{"formula": "Cs2InCrCl6", "sg": "Cmmm", "xc": "r2SCAN+U", "computed Eg [eV]": 0.9}
{"formula": "Y3In", "sg": "Pm-3m", "xc": "PBE", "computed Eg [eV]": 0.0}